Computed values

We ran optB88-vdW on TiNbGe (P-62m, no. 189) and found that its heat of formation is -0.53 eV atom⁻¹.

We ran PET-OMat-S (machine-learned potential) on Cd3ZnSe3Te (Pm, no. 6) and found that its heat of formation is -0.59 eV atom⁻¹.